Simulation summary

monoclinic CaO$_2$ (C2/c, #15), (0 1 0)-oriented surface, 8.9 Å slab; PBEsol; conduction band minimum below the vacuum level: 1.3 eV
monoclinic NbSr$_2$N$_3$ (C2/c, #15), (0 0 1)-oriented surface, 18.7 Å slab; sX-LDA; conduction band minimum below the vacuum level: 2.2 eV
monoclinic In$_5$NP$_3$As (Cm, #8), (0 1 0)-oriented surface, 8.1 Å slab; r2SCAN; conduction band minimum below the vacuum level: 4.2 eV
orthorhombic Cu$_2$SiS$_3$ (Fdd2, #43), (0 1 0)-oriented surface, 11.0 Å slab; SG4 (remark: doubtful: the result may owe much to the strain of another method's geometry); conduction band minimum below the vacuum level: 4.0 eV
orthorhombic KP (P2$_1$2$_1$2$_1$, #19), (1 0 0)-oriented surface, 15.0 Å slab; PBEsol; conduction band minimum below the vacuum level: 2.5 eV
PtSnMoS6 (P312), sheet, 3 layers; HLE17; conduction band minimum below the vacuum level: 7.1 eV
wurtzite-derived orthorhombic SnZnN$_2$ (Pna2$_1$, #33), (1 0 0)-oriented surface, 8.8 Å slab; r2SCAN; conduction band minimum below the vacuum level: 4.8 eV
monoclinic Zr$_2$N$_2$O (C2/m, #12), (0 1 0)-oriented surface, 6.4 Å slab; HSE06; conduction band minimum below the vacuum level: 2.6 eV
Bi5SbSe3Te6 (Cm), sheet, 1 layer; rVV10 (remark: doubtful); conduction band minimum below the vacuum level: 4.9 eV
Al$_6$Te$_5$Se, 2D slab; HSE06@PBE (remark: doubtful); conduction band minimum below the vacuum level: 3.0 eV
VMoWSe$_6$, neutral missing Se atom (next to 1 V and 2 W) in a sheet, periodic cell with 27 atoms; HSEsol (remark: doubtful: the step to a band edge, which was taken from another method's bands, may not hold here); conduction band minimum below the vacuum level: 4.9 eV
GaVO4 (Cmcm), (110) surface, 4.6 Å film; r2SCAN; conduction band minimum below the vacuum level: 6.1 eV
CdHg2S2Se (Cmc21), (010) surface, 3.6 Å film; PBEsol; conduction band minimum below the vacuum level: 4.2 eV
Ga3Al2P4Sb (Cm), (010) surface, 5.9 Å film; PBEsol; conduction band minimum below the vacuum level: 5.1 eV
wurtzite CdSe (P6$_3$mc, #186), (10$\bar{1}$0)-oriented surface, 14.9 Å slab; WC; conduction band minimum below the vacuum level: 4.7 eV; vs experiment: CdSe (hexagonal, P63mc): electron affinity = 4.95 eV
orthorhombic ordered Na$_{0.8}$Li$_{0.2}$I (Immm, #71), (1 0 0)-oriented surface, 8.9 Å slab; r2SCAN+D4; conduction band minimum below the vacuum level: 1.9 eV
monoclinic RhBr$_3$ (C2/m, #12), 2D slab, N = 3 layers; r2SCAN+D3(BJ); conduction band minimum below the vacuum level: 4.8 eV
Cu2O (Cmcm), (110) surface, 13.1 Å film; SOGGA; conduction band minimum below the vacuum level: 4.7 eV; vs experiment: Cu2O (Pn-3m): electron affinity = 3.1 eV (approximate value)
SrHfP2 (R3m), (11-20) surface, 7.6 Å film; HISS; conduction band minimum below the vacuum level: 2.9 eV
KAs2 (C2/m), (010) surface, 10.9 Å film; PBEsol; conduction band minimum below the vacuum level: 3.2 eV
monoclinic Zn$_3$Cd$_3$S$_4$Se$_2$ (C2, #5), (1 0 0)-oriented surface, 12.1 Å slab; HSE12; conduction band minimum below the vacuum level: 3.7 eV
tetragonal Al$_2$BP$_2$As (I$\bar{4}$m2, #119), (1 0 0)-oriented surface, 3.6 Å slab; HSE06; conduction band minimum below the vacuum level: 3.2 eV
tetragonal ordered SrZr$_{0.5}$Ti$_{0.5}$O$_3$ (I4/m, #87), (1 0 0)-oriented surface, 8.4 Å slab; HSE06; conduction band minimum below the vacuum level: 2.5 eV
orthorhombic Cu$_2$BaTe$_2$ (Pnma, #62), (0 1 0)-oriented surface, 6.6 Å slab; BEEF-vdW; conduction band minimum below the vacuum level: 3.2 eV
monoclinic Ga$_2$BP$_3$ (Cm, #8), (0 1 0)-oriented surface, 16.3 Å slab; HSE06; conduction band minimum below the vacuum level: 4.7 eV
Na4TlI5 (Immm), (100) surface, 9.1 Å film; r2SCAN+rVV10; conduction band minimum below the vacuum level: 1.9 eV
tetragonal PaCl$_4$ (I4$_1$/amd, #141), (0 0 1)-oriented surface, 13.1 Å slab; r2SCAN; conduction band minimum below the vacuum level: 4.9 eV
monoclinic TiBaO$_3$ (P2$_1$/m, #11), (0 0 1)-oriented surface, 18.9 Å slab; vdW-DF2; conduction band minimum below the vacuum level: 2.1 eV; vs experiment: TiBaO3 (phase not stated): electron affinity = 3.82 eV (conduction band minimum relative to vacuum)
monoclinic MoMgO$_4$ (C2/c, #15), 2D slab, layer number N = 1; r2SCAN+D3(BJ); conduction band minimum below the vacuum level: 4.7 eV
rhombohedral TbLiSe$_2$ (R$\bar{3}$m, #166), (11$\bar{2}$0)-oriented surface, 4.0 Å slab; HSE06; conduction band minimum below the vacuum level: 2.5 eV
SrGe$_2$I$_6$, neutral missing I atom (next to 1 Ge and 2 Sr) in a sheet, periodic cell with 27 atoms; HSE06 (remark: doubtful); conduction band minimum below the vacuum level: 3.6 eV
monoclinic MnMgF$_4$ (C2/c, #15), (0 0 1)-oriented surface, 7.3 Å slab; vdW-DF2; conduction band minimum below the vacuum level: 4.3 eV